Computed values

* CaO2(001) [I4/mmm]/KInTe2(211) [I4/mcm] interface: r2SCAN+rVV10 with HSE06 band edges valence offset (film less substrate) -1.47 eV, conduction offset (film less substrate) 2.03 eV
* TiN(001) on LiNbO3(11−20) (lithium niobate structure): r2SCAN+rVV10 spacing 1.92 Å